Simulation summary

GaAs [F-43m], under uniaxial tension along [111], all other stress components relaxed by DFT-PBEsol => true stress at 1% elongation 1.30 GPa, true stress at 2.5% elongation 3.15 GPa, true stress at 5% elongation 6.03 GPa, true stress at 7.5% elongation 8.54 GPa, true stress at 10% elongation 10.6 GPa, true stress at 12.5% elongation 12.0 GPa
amorphous indium gallium zinc oxide with an atomic ratio of In:Ga:Zn = 1:1:4, O atom (neighbours Ga at 1.84 Å (which has 4 O), Zn at 1.91 Å (4 O), Zn at 1.94 Å (4 O)), undefected host, quenched structure no. 4 by HSE06 ΔSCF on r²SCAN geometries (remark: not checked against measurements; a learned potential made the glass) => ΔBE(O 1s) relative to the O mean in the defect-free film -0.22 eV
Ga dangling bond (backed by three N) with added Cl near the interface of SiO2 on the polar faces of GaN, distance from interface 1 0.7 Å, within GaN, (0001) Ga-face in contact with SiO2 by hybrid DFT (HSE06) (remark: one site in one model; the site was built around H, so may be tight; a lower structure may be missing; the passivant also bonds to other atoms; not checked against measurements) => E_bind of Cl (isolated-atom reference, positive = stable against loss of the atom), same charge +1 with and without the atom 0.72 eV, E_bind of Cl (isolated-atom reference, positive = stable against loss of the atom), same charge 0 with and without the atom 3.63 eV, Eb vs. free Cl atom (EF = Ev + Eg/2 in GaN, > 0 if bound) 2.24 eV, BE w.r.t. free Cl atom (positive = bound, EF at GaN CB edge) 3.63 eV
TiO2/GeO2 superlattice (rutile phase, (001) stacking), 2/1 cation-plane stacking, stress-free, P21/c symmetry, parent rutile axes (a ≤ b) by PBEsol on r²SCAN+rVV10 geometries (remark: this method missed its lab check) => ε∞,aa 6.26, bb component of the electronic dielectric tensor 6.28, electronic (ion-clamped) permittivity along c 7.36
CH2CH* dissociation into CH2* and CH* on Mo(321) by harmonic transition-state theory on optB88-vdW//rev-vdW-DF2 (remark: the same calculation in rev-vdW-DF2 missed its lab check on barriers; the barrier may be too low, as DFT didn't follow the whole path) => log10(k1/s⁻¹), forward step, T = 200 °C 5.7, log10(k1/s⁻¹), forward step, T = 300 °C 7.1, log10(k1/s⁻¹), forward step, T = 400 °C 8.1, log10(k_rev/s⁻¹) at 300 °C, per site at unit coverages 4.4
RuCl3 on Al-terminated RuAl(100) by rev-vdW-DF2 (remark: this method missed its lab check; a bond is so stretched that an adsorbate may be little more than its pieces; some starts fell apart, so it may be short-lived) => adsorption energy E_ads (negative = bound) -5.93 eV, formation energy relative to Ru(s), HCl(g) and H2(g) -3.20 eV
the gas-phase dissociation Ru(C2H4)(CO)2 → Ru(CO)2 + C2H4 by PBE0-D3(BJ)//ωB97X-D3(BJ) (remark: not checked against measurements) => bond dissociation energy at 0 K 1.66 eV
NH3 adsorbed on Rh(111) by r²SCAN+rVV10//rev-vdW-DF2 (remark: the same calculation in rev-vdW-DF2 missed its lab check on binding energies; the slab's lower magnetic state isn't used) => G_ads (harmonic), 10 Pa, 200 °C -0.12 eV, G_ads (harmonic), 10 Pa, 300 °C 0.10 eV, G_ads (harmonic), 10 Pa, 400 °C 0.31 eV
B-Ta2O5 [C2/c], Na at an interstitial site, chemical potentials referenced to the elemental phases by rev-vdW-DF2 with HSE06 band edges (remark: a lower state may be missing; not checked against measurements) => formation energy for EF in the middle of the band gap -1.70 eV, q minimizing the formation energy E_f(q) at EF = Eg/2 above the VBM 1 e
zinc-blende GeSi [F-43m], interstitial Ni, ordered model, neutral by DFT (r2SCAN) (remark: rough, as an atom is too loosely held to be harmonic) => force constant k of the Ni–Si stretch (3 nearest Si atoms) 3.7 eV/Å², force constant k of the Ni–Ge stretch (3 nearest Ge atoms) 3.2 eV/Å²
Mo2N [I4_1/amd] by DFT (r2SCAN) (remark: not checked against measurements) => bulk ballistic conductance per unit area along [110] at room temperature 0.902 ×10¹⁵ S/m²
W(100) without adsorbates, one impact of a neutral 25 eV He atom, incident along the normal, on a line that passes 1.08 Å from W at the top and 1.44 Å from W 1.5 Å below the top, slab at 0 K, at the moment of the greatest force on the projectile by DFT (r2SCAN) (remark: not checked against measurements; one trajectory, not a mean) => potential energy relative to the slab at rest and the projectile at infinity 17.62 eV